According to r2SCAN on HSE06 geometries, a substitutional gold dopant complexed with a substitutional aluminum dopant in c-Si (charge 0, spin 1, about C3v symmetry, nucleus: Au with 3 Si at 2.42 Å and 1 Al at 2.56 Å, part of the defect and with the most spin) (remark: transition-metal guests' couplings missed their lab check; the ground state is unsure; the orbital term is left out, and may be large) has an isotropic part of the ¹⁹⁷Au hyperfine tensor of -44.5 MHz and a b(¹⁹⁷Au) (A∥ = A_iso + 2b) of -9.38 MHz.

At the HSE level, Au on Ga's site in InGaZnO4 in P2/m (Ga and Zn ordered in rows, charge -1, spin 1/2, about Cs symmetry, nucleus: Au with 5 O at 2.07 to 2.35 Å, part of the defect and with the most spin) (remark: transition-metal guests' couplings missed their lab check; the orbital term is left out, and may be large) shows an isotropic part of the ¹⁹⁷Au hyperfine tensor of -15.0 MHz and a b(¹⁹⁷Au) (A∥ = A_iso + 2b) of 24.2 MHz.